First-principles data

## amorphous SiO2 with 4.1 OH per nm², reaction O-H* + MoO2Cl2 → O-MoO2Cl* + HCl at a full inhibitor layer of methanesulfonic acid (bound by MeSO3H + OH* → CH3SO3* + H2O; 3.4 per nm²), 1.45 nm² cell, gas at 10 Pa
transition-state theory on optB88-vdW//r²SCAN+rVV10 results
remark: not checked against measurements; one patch of a glass that a learned potential made; the slab has a lower form; with estimated vibrations
log10 of the rate constant of the reaction from the adsorbed state in s⁻¹ (400 °C): -2.8